Simulation summary

Task: estimate the transition-state theory on rev-vdW-DF2//r2SCAN+rVV10 (no better than guessing on published processes) result for the initial uptake of (cyclopentadienyl)trimethoxohafnium after the inhibitor aniline (100 Pa; a layer with a one-molecule gap in each cell wherever it stays) on W(110) (bare) against a-Si₃N₄ terminated by NH₂ at 4.3 per nm² and NH at 4.3 per nm² (precursor pressure of 10 Pa) (remark: this method missed its lab check on sticking probabilities; first steps on ideal surfaces, not a film's selectivity; one patch of a glass that a learned potential made; the slab has a lower form; this approach missed its lab check on selectivity; uptake on W(110) may be too high).
Answer: log10 of the uptake rate on W(110) over that on Si3N4 (150 °C) 5.4, log10 of the uptake rate on W(110) over that on Si3N4 (250 °C) 6.0 and log10 of the uptake rate on W(110) over that on Si3N4 (350 °C) 6.5